| crystal | symmetry | system | functional | remark | result |
|---|---|---|---|---|---|
| NiYP | P6₃/mmc | - | PBEsol | - | density of states within about 0.4 eV of the Fermi energy 0.473 states/eV per atom |
| RuMoV (100) surface | P4/nmm | 12.1 Å film | HSE06 | doubtful: it includes the strain energy of another functional's geometry | surface energy 3.18 J/m^2 |
| γ-MnP₄ | - | Fe substituting for Mn (Fe_Mn) (site 2 of 2), 1 in 8 | r2SCAN | - | total magnetic moment per cell 1 μB; maximum spin magnetic moment on a single atom 0.855 μB |
| ScAsTe (010) surface | Pnma | 5.8 Å film | LDA | doubtful: it includes the strain energy of another functional's geometry | surface energy 1.17 J/m^2 |